Computed values

crystal  system  theory  remark  result
bare Si(100) slab with p(2×2) dimer buckling  Mg atom (in C5H5Mg; bonded to 5 C, and to 2 Si of the surface) of the adsorbed product of the step MgCp2 → Mg(C5H5)* + C5H5*, coverage = 0.85/nm2  r2SCAN+rVV10  the product may have lower forms  shortest bond length Mg-C 2.32 Å; longest bond length Mg-C 2.35 Å; shortest bond length Mg-Si (to the surface) 2.73 Å; longest bond length Mg-Si (to the surface) 2.75 Å; height above the adsorbate-free surface's top heavy atom 1.6 Å
(001)-oriented monoclinic HfO₂ after surface hydroxylation (7.6 × 10¹⁴ OH/cm² in bridging sites)  Mg atom (in C5H5Mg; bonded to 5 C, and to 3 O of the surface) of the adsorbed product of the step O-H* + MgCp2 → O-Mg(C5H5)* + CpH, coverage = 0.95/nm2  r2SCAN+rVV10  the product may have lower forms  shortest bond length Mg-C 2.34 Å; longest bond length Mg-C 2.40 Å; shortest bond length Mg-O (to the surface) 2.00 Å; longest bond length Mg-O (to the surface) 2.03 Å; height above the adsorbate-free surface's top heavy atom 0.9 Å